Calculated properties

HSE12s predicts that Ag₄ZnCdSi₂S₄Se₄ in P1, triclinic (remark: doubtful: it includes the strain energy of another functional's geometry) has an energy of mixing from Ag2ZnSiS2Se2 and Ag2CdSiS2Se2 in the C2 structure of 4.267 meV/atom.